compound  symmetry  theory  magnetic moment [Bohr magnetons per atom]
In₂Ga₃AlAs₆  P2₁, No. 4  r²SCAN+rVV10  0.0
Sc4CoRu3  I4/mmm  DFT (r2SCAN)  0.0
Na₈Ta₉N₁₈  P3̄1m, No. 162  DFT (r2SCAN)  0.0
GaN  P4₂/mnm, No. 136  DFT (r2SCAN)  0.0
Pt2Nb14N13  R-3m  DFT (r2SCAN)  0.0
PtIr₂O₆  P4₂/mnm, No. 136  DFT (r2SCAN)  0.2
tetragonal ReSi₂  -  DFT (r2SCAN)  0.0
Na2WO4  C2/c  DFT (r2SCAN)  0.0